First-principles data

Task: estimate the r2SCAN meta-GGA result for tetragonal CaK2Cl4 (I4/mmm, tetragonal).
Answer: directionally averaged hole effective mass (harmonic mean) 2.431 mₑ